{"compound": "IrPtAu2 (11-20) surface", "space_group": "P-6m2, hexagonal", "system": "t_film = 4.1 Å", "method": "SevenNet-0 (machine-learned potential)", "E_surf [J m⁻²]": 1.5}
{"compound": "wolframite-type scandium tantalate (010) surface", "system": "t_film = 11.4 Å", "method": "DFT-PBEsol", "E_surf [J m⁻²]": 0.9}
{"compound": "ordered Ge0.5Si2.5N4", "space_group": "Pm, monoclinic", "system": "sulfur on the nitrogen site (SN) (site 3 of 8), 1 out of 16", "method": "DFT-PBEsol", "substitutional energy [eV]": 4.7}
{"compound": "ordered SnS0.5Se1.5", "space_group": "Pm, monoclinic", "system": "2D form, N = 2 layers", "method": "HSE06@PBE", "calculated direct gap E_g,dir [eV]": 1.462}
{"compound": "ordered Ba0.5Ca0.5Si2 (110) surface", "space_group": "C2221, orthorhombic", "system": "t_film = 19.5 Å", "method": "BLYP", "calculated band gap E_g [eV]": 0.0}
{"compound": "Li2IrReO6", "space_group": "R-3, rhombohedral", "method": "DFT-PBE", "a [Å]": 5.134, "cell parameter along the c axis [Å]": 13.33}
{"compound": "CaPd2As2 (100) surface", "space_group": "I4/mmm, tetragonal", "system": "t_film = 4.3 Å", "method": "DFT (LDA)", "remark": "doubtful", "DOS near E_F (about ±0.2 eV) [states/eV per atom]": 0.435}
{"compound": "HfZrN2Cl2", "system": "indium on the zirconium site (InZr) in a sheet, 1 out of 4", "method": "HSE06@PBE", "remark": "doubtful", "electron affinity [eV]": 5.9}